1. Nb₂FeB₂ (space group P4/mbm): MACE-MPA-0 (machine-learned potential) volume 11.3 Å³ per atom
2. GdTlSe₂ (space group R3̄m), mercury dopant on a thallium site (Hg_Tl), 1 in 7: DFT-HSE06 largest spin moment on one atom 6.883 μB
3. Nb5Mn4Ru (space group P4/mmm): DFT-r2SCAN lowest optical phonon at the zone centre (negative if imaginary) 58.50 cm⁻¹
4. Mn₅Ir (space group P6̄2m), zinc dopant on a manganese site (Zn_Mn) (next to 2 Ir and 10 Mn), 1 in 30: DFT-PBEsol density of states within about 0.4 eV of the Fermi level 1.211 states/eV per atom
5. AgCu2PSe4 (space group I-42m), (100) surface, 11.4 Å film: DFT-HSE06 calculated band gap 1.90 eV
6. Mg₂Hf₂Ti (space group I4/mmm), lithium dopant on a magnesium site (Li_Mg), 1 in 10: DFT-PBEsol substitution energy 0.18 eV
7. SrMgAu(010) (space group Pnma), 6.7 Å film: DFT-PBEsol surface energy 0.76 J/m²
8. ScGe2TaO8 (space group I-4m2), S substituting for O (site 1 of 2), 1 in 32: DFT-HSE06 substitution energy 4.35 eV
9. Sn₂GeTe₄ (space group P1̄), aluminum dopant on a tin site (Al_Sn), 1 in 10: DFT-HSE06 substitution energy -0.56 eV
10. MgMn2O4 (space group Fddd), Ti substituting for Mn, 1 in 8: r2SCAN+rVV10 net spin moment of the cell 3 μB, largest spin moment on one atom 4.175 μB
11. SrAg₂Zn (space group R3m), neutral native silver interstitial (Agᵢ), 32-atom cell: r2SCAN+D3(BJ) density of states within about 0.4 eV of the Fermi level 0.409 states/eV per atom
12. Sc₂AsPS₈ (space group P1): sX-LDA (remark: doubtful: it includes the strain energy of another functional's geometry) energy of mixing from ScPS4 and ScAsS4 in the P-1 structure 1.105 meV/atom
13. LaZnAl(100) (space group Imm2), 4.6 Å film: WC work function 3.00 eV
14. Cs₃Au₂Br(110) (space group P4/mmm), 5.9 Å film: DFT-HSE06 ionization potential 4.13 eV
15. CaZnAsH(112̄0) (space group R3̄m), 4.1 Å film: DFT-r2SCAN surface energy 0.65 J/m²
16. Y₂PdGa (space group P4/mmm), germanium dopant on a gallium site (Ge_Ga), 1 in 8: HSE12s density of states within about 0.4 eV of the Fermi level 0.461 states/eV per atom
17. HfCoSi (space group P4/nmm): DFT-r2SCAN lattice constant a 3.705 Å, lattice constant c 6.320 Å
18. scheelite LuVO₄, silver dopant on a vanadium site (Ag_V), 1 in 4: DFT-r2SCAN lattice constant c 10.81 Å, mean distance from the doped site to its 4 nearest neighbours 1.966 Å, change in volume per atom 0.468 %
19. NbMo₁₁Al₄ (space group I4̄2m), neutral missing molybdenum atom (v_Mo) (site 1 of 3), 32-atom cell, from the pure elements: SOGGA11 (remark: doubtful: it includes the strain energy of another functional's geometry) defect formation energy 3.18 eV
20. V5GaAl2 (space group I4/mmm), (100) surface, 5.5 Å film: HISS density of states within about 0.2 eV of the Fermi level 0.482 states/eV per atom
21. Nb₃W₂ (space group C2/m): DFT-HSE06 (remark: doubtful: it includes the strain energy of another functional's geometry) energy of formation -0.04 eV per atom
22. TaPd₂ (space group Immm), silver dopant on a tantalum site (Ag_Ta), 1 in 9: DFT-HSE06 density of states within about 0.4 eV of the Fermi level 0.424 states/eV per atom
23. Zr₂TiO₆(101) (space group P4₂/mnm), 8.5 Å film: DFT-r2SCAN calculated band gap 4.17 eV
24. Rb₂RuCl₄Br₂(100) (space group I4/mmm), 10.7 Å film: DFT-HSE06 net moment 0.22 μB per atom